Calculated properties

With GLLB-SC, we obtain for Al₄AsP₃ (Cm) (uniaxially strained by -2.4% along [010]) a harmonic mean of the directional hole effective masses of 0.363 m_e.
Calculations on CaSiV (P4/nmm) with PBEsol yield an atomic volume of 20 A^3/atom.
With r²SCAN, we obtain for YAgSTe (Pmm2) (+2% biaxial strain in the (001) plane) an a-axis lattice constant of 4.514 Å, a lattice parameter b of 5.259 Å, a c lattice constant of 4.456 Å, a ρ_calc of 5.594 g/cm^3, a mean nearest-neighbour distance of 2.686 Å and a distance from silver to the closest atom in its first coordination shell of 2.574 Å.
With PBEsol, we obtain for Ag₄Br₃Cl (Pm-3m) an E_form of -0.4 eV/atom.
With PBE, we obtain for MgO₃Zn₂ (Cmc2₁) an average electron effective mass of 0.23 m_e.
Calculations on Al2SeS (P-6m2) with PBE+D3(BJ) yield an average electron effective mass of 0.51 m_e.
With LDA, we obtain for Si₂TiV (Cmmm) a D(E) averaged from about 0.2 eV below to about 0.2 eV above E_F of 0.630 states/eV per atom and a ⟨v_F⟩ of 3.288 10⁵ m/s.
With PET-OMat-S (machine-learned potential), we obtain for cubic GeTe (Fm-3m) a bulk modulus B_0 of 36 GPa. When GeTe (R3m) is measured, the bulk modulus is 49.9 GPa.
With PBE, we obtain for AsGaInP (I2₁2₁2₁) (uniaxially strained by -1.5% along [010]) an atomic volume of 25 A^3/atom.
Calculations on Hf₃O₈Zr (Amm2) (+0.8% (100) biaxial strain) with r²SCAN yield an atomic volume of 11 A^3/atom.
With PBE, we obtain for Ge₃Si₁₃ (Cm) (-1.6% (001) biaxial strain) an average electron effective mass of 0.29 m_e.
Calculations on AlB2-type B₂Sc (P6/mmm) with optB86b-vdW yield a D(E) averaged from about 0.2 eV below to about 0.2 eV above E_F of 0.309 states/eV per atom and a ⟨v_F⟩ of 5.953 10⁵ m/s.
Calculations on Hf₂N₅NbZr₂ (Cm) with LDA yield an atomic volume of 11 A^3/atom.
With PBE, we obtain for B2NP (R3m) (+1.5% biaxial strain in the (0001) plane, other dimensions held) a lowest zone-center optical phonon frequency (negative if imaginary) of 296.4 cm^-1.
With PBEsol, we obtain for Al₃Ga₂N₈Y₃ (Pm) (keeping the In₃Ga₂Al₃N₈ lattice) an average electron effective mass of 0.30 m_e.
Calculations on AlO₃Y (R3m) with PBEsol yield a ρ_calc of 4.647 g/cm^3, a mean nearest-neighbour distance of 1.929 Å, an a-axis lattice constant of 3.418 Å, a c lattice constant of 17.36 Å and a mean bond length between the Y site and its 6 nearest neighbours of 2.245 Å. When AlO3Y (orthorhombic perovskite, Pnma) is measured, the density is 5.35 g/cm³.